VCo in Pm-3m / r2SCAN meta-GGA / shear modulus μ: 106 GPa / Young's modulus E: 271 GPa